Task: estimate the GGA-PBEsol result for S diffusing interstitially in quartz-type GeO<sub>2</sub> (path: the lowest for long-range travel, charge +2) (remark: not checked against measurements).
Answer: migration barrier 1.00 eV

Task: estimate the r2SCAN+rVV10//rev-vdW-DF2 result for OOH(a) → OH(a) + O(a) on the Pt(111) facet (remark: the same calculation in rev-vdW-DF2 missed its lab check; no saddle was found on the path; the top lies below the separated reactants or products).
Answer: energy of the proposed path's top above the adsorbed reactant -0.01 eV

Q: What does ωB97M-V/C-PCM//B3LYP-D4 give for the formation of SiF<sub>4</sub> and Sn(OH)<sub>4</sub> from HF and Sn(OH)<sub>3</sub>(OSiF<sub>3</sub>) in aqueous solution (undissociated solutes at 1 mol L⁻¹ in pure water, no explicit solvent molecules) (remark: checked against only a few measurements)?
A: The Gibbs energy of reaction at 25 °C is -9.4 kJ/mol.

Task: estimate the LAK ΔSCF on r2SCAN geometries result for an O atom (neighbours Ga at 1.87 Å (which has 5 O), Ga at 1.88 Å (5 O), In at 2.07 Å (6 O); 3.24 Å from the defect) at an O vacancy holding one H (charge +1; as H on metal; the missing O was bonded to 2 In and 1 Ga; nearest metals Ga at 1.9 Å, In at 2.7 Å, Ga at 3.0 Å, Ga at 3.2 Å and In at 3.2 Å) in amorphous InGaO_x (In/Ga = 1/2) (remark: not checked against measurements; a learned potential made the glass; without the cell's charged background, about 0.2 eV higher per unit of positive charge).
Answer: core-level O 1s binding-energy shift (relative to its element's mean in the defect-free film) -1.05 eV

Task: estimate the PBEsol ΔSCF on r2SCAN+rVV10 geometries result for a C atom (in a molecule with no bond to the surface; bonded to H and 2 C; one of 4 alike) of intact adsorbed benzotriazole on (0001)-oriented β-Si<sub>3</sub>N<sub>4</sub> with surface concentrations of 6.0 × 10¹⁴ NH<sub>2</sub>/cm² and 6.0 × 10¹⁴ NH/cm² (areal coverage of 0.67 per square nanometer) (remark: its lab check passed, but had no case like this).
Answer: core-level C 1s binding energy (from the vacuum level of the adsorbate-free surface, calibrated to one measured line) 289.14 eV

Task: estimate the GGA-PBEsol result for a CuInP2S6-type monolayer of CuInP2Se6 (at +4% biaxial strain, relaxed from a polar start, dipole pointing up) (remark: not checked against measurements).
Answer: calculated band gap 0.73 eV

Task: estimate the r2SCAN+rVV10 result for the reaction PH2* → PH* + H* (decomposition of an adsorbed fragment; the group's H moves to a surface C atom that is bonded to its site) at the two atoms of one dimer (C-PH2 and bare C) on otherwise H-covered 2×1 surface of diamond(001) (slab model with a 1.01 nm² lateral cell).
Answer: Bader charge of the reacting C atom at the transition state -0.10 e, Bader charge of the reacting P atom at the transition state 0.99 e and Bader charge of the reacting H atom at the transition state -0.10 e

Q: What does LAK on r2SCAN geometries give for InGaZnO4 (R3m) with Ge on 11.1% of the Zn sites (1.4×10²¹ cm⁻³) (crystal with Ga and Zn in separate layers, periodic array of neutral dopants, at the undoped r2SCAN lattice, site symmetry m, no spin-orbit coupling) (remark: not checked against measurements)?
A: The band velocity relative to the undoped band's (corrected for the array's band folding, at the Fermi surface) is 1.04, the spectral weight kept by the unfolded band (at the Fermi surface) is 93 %, the share of the band on Ge (at the Fermi surface) is 2.8 % and the share of the band on the replaced atom before doping (at the Fermi surface) is 1.2 %.